Calculated properties

With PET-OMat-S (machine-learned potential), we obtain for tetragonal Zr5Pt4Au (P4/mmm) (remark: without LO-TO splitting) an ω_max(Γ) of 180 cm⁻¹. With GLLB-SC, we obtain for monoclinic Sn2PtS6 (C2/m) (under biaxial strain of -1.5% in the (001) plane) a theoretical E_gap of 2.36 eV. With DFT-PBEsol, we obtain for rhombohedral Sc4CoPt2Pd (R-3m) a V/N of 16.7 A^3/atom. With rVV10, we obtain for triclinic C6H6N4O2 (P-1) (under biaxial strain of +1.5% in the (001) plane) (remark: doubtful) a directional harmonic mean hole mass ⟨1/m_h*⟩⁻¹ of 4.305 mₑ.